DFT results

Co2 Fe1 Rh1 in Pmm2 by PET-OMat-S (machine-learned potential) (remark: not the ground state) → lowest optical-branch frequency at the BZ center (negative for an imaginary mode) 128.9 cm-1
Ni1 V2 in I4/mmm by DFT (PBEsol) → lowest optical-branch frequency at the BZ center (negative for an imaginary mode) 190.5 cm-1
Al1 Cu2 Sr2 in R-3m by PET-OMat-S (machine-learned potential) → lowest optical-branch frequency at the BZ center (negative for an imaginary mode) 47.12 cm-1
Cl6 In2 Mn1 Pb1 in R-3 by MACE-MPA-0 (machine-learned potential) → lowest optical-branch frequency at the BZ center (negative for an imaginary mode) 39.65 cm-1
Ir1 Mo4 Ni2 Rh1 in P4/mmm by HSEsol → lowest optical-branch frequency at the BZ center (negative for an imaginary mode) 69.36 cm-1
Co2 Ge1 Ni2 Si1 in P4mm by DFT (PBEsol) → lowest optical-branch frequency at the BZ center (negative for an imaginary mode) 111.2 cm-1
Mn2 Sn1 in P-62m by MACE-MPA-0 (machine-learned potential) → lowest optical-branch frequency at the BZ center (negative for an imaginary mode) 48.73 cm-1
Al2 Co3 Cu1 in P4/mmm by DFT (r2SCAN) (remark: doubtful: it relaxed to a cell whose proportions differ from the given one's by over 8%) → lowest optical-branch frequency at the BZ center (negative for an imaginary mode) 140.5 cm-1
Sn1 Te3 Zn2 in P-3m1 by DFT (PBEsol) → lowest optical-branch frequency at the BZ center (negative for an imaginary mode) 45.41 cm-1
C8H12N4 in P-1, at 1 gigapascals by rVV10 → lowest optical-branch frequency at the BZ center (negative for an imaginary mode) 87.56 cm-1
Mo1 N2 Ru3 in P3m1 by DFT (PBEsol) → lowest optical-branch frequency at the BZ center (negative for an imaginary mode) -53.65 cm-1
C8H28F6N2O4V2 in P-1 by PET-OMat-S+D3(BJ) (machine-learned potential) → lowest optical-branch frequency at the BZ center (negative for an imaginary mode) 44.48 cm-1
Hg3 Se1 Te2 in I-4m2 by DFT (PBEsol) → lowest optical-branch frequency at the BZ center (negative for an imaginary mode) 18.75 cm-1
Cd2 S1 Se1 Sn2 Te2 in R3m by PET-OMat-S (machine-learned potential) → lowest optical-branch frequency at the BZ center (negative for an imaginary mode) -35.92 cm-1
Mn6 Si1 in R-3m by SevenNet-l3i5 (machine-learned potential) → lowest optical-branch frequency at the BZ center (negative for an imaginary mode) 130.2 cm-1
Al3 La2 Zn5 in P-4m2 by PET-OMat-S (machine-learned potential) → lowest optical-branch frequency at the BZ center (negative for an imaginary mode) 51.04 cm-1